Calculated properties

C2F4 in P21/c by BLYP+D3(BJ) -> theoretical smallest direct gap 4.909 eV